formula  functional  remark  dissociation energy at 0 K [eV]
unimolecular decomposition of the free WS₃ cation to S + WS₂⁺  ωB97M-V//ωB97X-D3(BJ)  not checked against measurements  3.92